amorphous In-Ga-Zn-O (In:Ga:Zn = 2:1:3), In atom (bonded to 5 O; to 6 O without the defect; 2.45 Å from the defect) at an O vacancy (charge 0; the missing O was bonded to 2 In, 1 Ga and 1 Zn; nearest metals Ga at 1.7 Å, In at 2.1 Å, In at 2.4 Å, Zn at 2.7 Å and Zn at 2.9 Å); HSE06 on r²SCAN geometries (remark: such values missed their lab check, which had only other elements; a learned potential made the glass; it may ionize in a larger cell); quadrupole coupling constant C_Q of ¹¹⁵In -268 MHz
a shorted capacitor of polar (Pca21) Hf0.5Zr0.5O2 (001) between Mo(110) electrodes, 8 cation planes thick, ordered alloy, bcc Mo strained to fit the film, abrupt single-domain model, polarization counted from cubic fluorite, with 1 O added for each outermost cation at its top interface, polarized toward the top interface, at the interface that the polarization points toward; r²SCAN+rVV10 (remark: not checked against measurements); number of contacts from film Zr to electrode Mo, normalized by interface area 12.6 per nm²; closest Zr(film)···Mo(electrode) contact 3.01 Å; average Zr–Mo contact length (Zr in the film, Mo in the electrode) 3.32 Å
the reaction Ni(CH3C(O)CHC(CH2)O)* → Ni* + CH3C(O)CHC(CH2)O* on Ni(111); RPBE//rev-vdW-DF2 (remark: this method puts whole depositions too far uphill); energy of reaction with all species adsorbed separately 0.79 eV
HfCuGa in P6₃/mmc, after r2SCAN structural relaxation; DFT (r2SCAN) (remark: the lattice has imaginary phonons at 295 K in one or more functionals); areal ballistic conductance for transport normal to the (0001) plane 0.723 ×10¹⁵ S/m²; areal ballistic conductance for transport normal to the (101̄0) plane 0.647 ×10¹⁵ S/m²; areal ballistic conductance for transport normal to the (112̄0) plane 0.669 ×10¹⁵ S/m²; areal ballistic conductance for transport normal to the (101̄1) plane 0.718 ×10¹⁵ S/m²
net ALD reaction Ta(CH₃)₃Cl₂(g) + 3 Al(CH₃)₃(g) → Al₃Ta(s) + 2 CH₃Cl(g) + 5 C₂H₆(g); RPBE//rev-vdW-DF2 (remark: this method missed its lab check, putting depositions too far uphill); ΔE_rxn (electronic) -2.62 eV; reaction free energy at 200 °C with each gas at 1 bar -2.70 eV; reaction free energy at 300 °C with each gas at 1 bar -2.80 eV; reaction free energy at 400 °C with each gas at 1 bar -2.87 eV
silylation channel of the gas-phase ZnCl₂ + SiH₄ reaction leading to Zn(SiH₃)Cl + HCl; transition-state theory with Eckart tunneling on PW6B95-D3(BJ)//ωB97X-D3(BJ) (remark: not checked against measurements); log₁₀[k_∞(100 °C)/(cm³ molec⁻¹ s⁻¹)] -32.2; log₁₀[k_∞(200 °C)/(cm³ molec⁻¹ s⁻¹)] -27.9; log₁₀[k_∞(300 °C)/(cm³ molec⁻¹ s⁻¹)] -24.9; log₁₀[k_∞(400 °C)/(cm³ molec⁻¹ s⁻¹)] -22.9
self-standing TiO₂(100) film of 6 cationic layers derived from the bulk brookite structure, -2% biaxially strained bare slab, indexed to a 9.2 × 5.4 × 5.1 Å cell; r²SCAN+rVV10 (remark: not checked against measurements); interlayer separation Δz between cation planes 1 and 2 (plane 1 at the surface, two-face average) 2.344 Å; interlayer separation Δz between cation planes 2 and 3 (plane 1 at the surface, two-face average) 2.269 Å; interlayer separation Δz between cation planes 3 and 4 (plane 1 at the surface, two-face average) 2.400 Å
pair of neutral Ne and Na atoms in vacuum, lowest-lying state found, unrestricted orbitals; scalar-relativistic Hartree-Fock (remark: unlike r2SCAN's); net number of unpaired electrons at 0.6 Å 3